The Mn(Ga)–As(N) pair in GaN (charge +2, spin 1, about C3v symmetry, nucleus: Ga with 3 N at 1.92 Å and 1 As at 2.32 Å, 3.8 Å from the atom with the most spin, mean of 3 alike) was studied in HSE06 (remark: the isotropic part lacks core polarization), where its gallium-69 contact hyperfine constant equals 11.3 MHz and its anisotropic part (A∥ − a_iso)/2 of the ⁶⁹Ga hyperfine interaction equals 0.64 MHz.